DFT results

Within transition-state theory on r2SCAN+rVV10, (cyclopentadienyl)indium adsorbed on a full inhibitor layer of (dimethylamino)trimethylsilane (bound by SiMe3(NMe2) + H* → SiC3H9* + C2H7N; 2.8 per nm²), less one molecule per cell, on a-SiO₂ (4.1 OH/nm²) (1.45 nm² cell, gas at 10 Pa) (remark: not checked against measurements; one patch of a glass that a learned potential made; the slab has a lower form; with estimated vibrations) is found to have a log10 of the equilibrium fractional coverage by the intact molecule at 250 °C, ignoring reactions of -7.4.

Within optB88-vdW//rev-vdW-DF2, an adlayer of CH on Si-terminated C49-TiSi2(021) (axes a < c < b) (1.36 nm² cell) (remark: not checked against measurements) is found to have a mean energy of formation per adsorbate from CH₄(g) and H₂(g) at 0.7 per nm² of 0.67 eV, a mean energy of formation per adsorbate from CH₄(g) and H₂(g) at 2.2 per nm² of 0.61 eV, a mean energy of formation per adsorbate from CH₄(g) and H₂(g) at 3.7 per nm² of 0.61 eV, a mean energy of formation per adsorbate from CH₄(g) and H₂(g) at 4.4 per nm² of 0.78 eV, a mean energy of formation per adsorbate from CH₄(g) and H₂(g) at 5.9 per nm² of 1.04 eV and a mean energy of formation per adsorbate from CH₄(g) and H₂(g) at 7.4 per nm² of 1.23 eV.

Within HSE06, the V_Si–P_C pair in 4H-carborundum (on the hexagonal site of Si and the quasi-cubic site of C, net spin 1 μB at charge 0 and 0 μB at charge -1) (remark: the same atoms are lower as another defect; the spin is unsure; it has rearranged away from the named sites; one charge would lose its carrier to a band; such energies were too low in their lab check) is found to have an optical ionization energy (vertical) for electron detrapping from charge -1 of 1.90 eV and a vertical emission energy for radiative capture of a hole by the defect in charge state -1 of 1.24 eV.

A P_N center in Al₃YN₄ in Cm, #8 (an ordered alloy, on the 2a site with 4 Al neighbours at a mean 2.02 Å) was studied in r²SCAN, where its Bader charge of the P atom in charge state 0 equals -2.31 e.